Calculations on Ba substituting for Hf neighboring S substituting for O in monoclinic HfO$_2$ (charge -1, spin 1/2, on the O site with 3 Hf at a mean 2.08 Å, about C1 symmetry, nucleus: Ba with 6 O at 2.36 to 2.61 Å and 1 S at 2.97 Å, part of the defect, 2.97 Å from the atom with the most spin) with DD-PBE0 on HSE06 geometries (remark: this charge is never the stable one; the isotropic part lacks core polarization) yield an isotropic ¹³⁷Ba hyperfine coupling a of 53.2 MHz and an anisotropic ¹³⁷Ba hyperfine parameter b (A∥ = a + 2b) of 19.3 MHz.
With HSE06, we obtain for B on Mg's site next to Na on Mg's site in MgO in Fm-3m (charge -1, spin 1/2, about Cs symmetry) a total boron spin population of 0.65 electrons, a total magnesium spin population of 0.06 electrons, a total sodium spin population of 0.01 electrons and a total oxygen spin population of 0.29 electrons.